{"formula": "HgZnSSe", "sg": "R3m", "case": "-1.5% equibiaxial strain in (0001), other strain components zero", "xc": "DFT (LDA)", "energy relative to the unstrained cell [meV/atom]": 4.856, "mean in-plane stress, positive in tension [GPa]": -2.296}